Calculated properties

short-circuited V(111)/Hf0.5Zr0.5O2(001)/V(111) capacitor with a polar Pca2_1 film, 8 cation planes thick, ordered alloy, bcc V strained to fit the film, abrupt single-domain model, polarization counted from cubic fluorite, at the interface that the polarization points away from
functional: r2SCAN+rVV10
remark: not checked against measurements; an electrode reconstructed
areal density of contacts between oxygen in the film and vanadium in the electrode: 21.5 per nm²
closest O(film)···V(electrode) contact: 1.92 Å
average O(film)–V(electrode) bond length: 2.06 Å
areal density of contacts between hafnium in the film and vanadium in the electrode: 16.4 per nm²
closest Hf(film)···V(electrode) contact: 2.90 Å
average Hf(film)–V(electrode) bond length: 3.39 Å